{"formula": "trigonal Cs3PbHg2Cl9", "sg": "P-3m1", "xc": "r2SCAN+rVV10", "mh (∥ ab) [m₀]": 0.49, "m*h,∥c [m₀]": 0.50}
{"formula": "EuRhGe3", "sg": "I4mm", "xc": "DFT (r2SCAN)", "mean Bader basin volume V_Bader of Eu [Å^3]": 19.4, "mean Bader basin volume V_Bader of Rh [Å^3]": 20.6, "mean Bader basin volume V_Bader of Ge [Å^3]": 19.2}
{"formula": "monoclinic Na2CoCl2F2", "sg": "C2/m", "xc": "r2SCAN+U", "electron effective mass me* along the b direction [m₀]": 8.6}
{"formula": "orthorhombic Tl2U2O7", "sg": "Imma", "xc": "DFT (r2SCAN)", "minimum uranium–oxygen bond distance d_min [Å]": 1.87, "minimum thallium–oxygen bond distance d_min [Å]": 2.75}
{"formula": "monoclinic CoSb2F8", "sg": "C2/m", "xc": "r2SCAN+U+rVV10", "magnitude of the Sb quadrupole coupling constant [MHz]": 474, "Sb NQR frequency ν_NQR (highest line) [MHz]": 138}
{"formula": "cubic LaYCuZn", "sg": "F-43m", "xc": "DFT (r2SCAN)", "minimum lanthanum–copper bond distance d_min [Å]": 3.13, "minimum lanthanum–zinc bond distance d_min [Å]": 3.13, "minimum yttrium–copper bond distance d_min [Å]": 3.13}
{"formula": "rhombohedral AcCu2Al", "sg": "R-3m", "xc": "DFT (r2SCAN)", "Drude plasma frequency [eV]": 4.86, "RMS Fermi velocity [×10⁵ m/s]": 5.75, "bulk resistivity × electron mean free path [×10⁻¹⁶ Ω m²]": 13.7, "minimum plasma energy ħω_p [eV]": 3.75, "highest plasma frequency ωp in any direction [eV]": 5.33, "product of bulk resistivity and mean free path (ρ0λ) along the optimal axis [×10⁻¹⁶ Ω m²]": 12.4}
{"formula": "orthorhombic La3GaSe2", "sg": "Immm", "xc": "r2SCAN+rVV10", "stiffness coefficient c44 [GPa]": 24.6, "stiffness coefficient c55 [GPa]": 68.5, "stiffness coefficient c66 [GPa]": 22.8}